Calculated properties

ordered Al0.5Ga1.5S3 (P1) by r2SCAN → mean clamped-ion dielectric constant 5.202, polarization-averaged long-wavelength refractive index 2.281
ordered Cs0.5K0.5BeBr3 (Cm), ε_biax = +1.5% in the (100) plane by PBEsol → mean clamped-ion dielectric constant 2.935, polarization-averaged long-wavelength refractive index 1.713
ordered SrLuCuSe1.5S1.5 (Cm), -1.5% uniaxial strain parallel to [010] by PBEsol (remark: doubtful) → mean clamped-ion dielectric constant 7.540, polarization-averaged long-wavelength refractive index 2.746
Al2ZnSeS3 (Cm) by r²SCAN+D3(BJ)-ATM → mean clamped-ion dielectric constant 4.966, polarization-averaged long-wavelength refractive index 2.228
AlInCuLiSe4 (I-4) by PBEsol (remark: doubtful) → mean clamped-ion dielectric constant 7.595, polarization-averaged long-wavelength refractive index 2.756
GeS2 (Pna21) by PBEsol → mean clamped-ion dielectric constant 6.385, polarization-averaged long-wavelength refractive index 2.527; vs experimental value: GeS2 (amorphous): refractive index 2.1635 (at 532 nm)
Ga2MgSe3Te (P1) by PBEsol → mean clamped-ion dielectric constant 7.494, polarization-averaged long-wavelength refractive index 2.737
SrO2 (Cmcm) by PBEsol → mean clamped-ion dielectric constant 2.861, polarization-averaged long-wavelength refractive index 1.691
CuK4TlO2S (P4/mmm) by PBEsol (remark: doubtful) → mean clamped-ion dielectric constant 4.890, polarization-averaged long-wavelength refractive index 2.211
ordered Mg0.5Cd0.5Se (P-4m2), ε_biax = -1.5% in the (100) plane by r²SCAN+D4 → mean clamped-ion dielectric constant 5.209, polarization-averaged long-wavelength refractive index 2.282
Sn2CdSrP4 (I-4) by r2SCAN (remark: doubtful) → mean clamped-ion dielectric constant 9.756, polarization-averaged long-wavelength refractive index 3.123
InVO4 (I41/a) by r²SCAN+D3(BJ)-ATM → mean clamped-ion dielectric constant 5.318, polarization-averaged long-wavelength refractive index 2.306, extraordinary minus ordinary refractive index -0.141
Sr2Ba4Se3Te3 (P-1) by r2SCAN → mean clamped-ion dielectric constant 5.088, polarization-averaged long-wavelength refractive index 2.256
PdCaBaO4 (P2/m) by PBEsol (remark: doubtful) → mean clamped-ion dielectric constant 5.029, polarization-averaged long-wavelength refractive index 2.243
AgLi3Sr2Ba2As4 (Imm2) by r2SCAN (remark: doubtful) → mean clamped-ion dielectric constant 8.555, polarization-averaged long-wavelength refractive index 2.925
AuKI2 (P63/mmc) by PBEsol → mean clamped-ion dielectric constant 2.817, polarization-averaged long-wavelength refractive index 1.678, extraordinary minus ordinary refractive index 0.400